the sodium iron bismuth oxide NaFe2BiO6 [No. 146] was studied in DFT-PBEsol, where its C13 equals 73.08 GPa, its C33 equals 196.5 GPa, its C44 equals 54.73 GPa, its maximum site-projected spin moment equals 2.518 Bohr magnetons, its Poisson's ratio νH in the Hill approximation equals 0.320 and its polycrystalline longitudinal sound velocity equals 5.513 km/s.